{"compound": "fluorine solute at the Σ11[1-10](113) symmetrical tilt grain boundary in face-centered cubic iridium", "system": "one solute atom per 0.86 nm²", "method": "RPBE", "remark": "the same calculation in r2SCAN missed its lab check", "segregation energy at the preferred site with respect to the substitutional position in bulk Ir (negative = exothermic) [eV]": -1.08}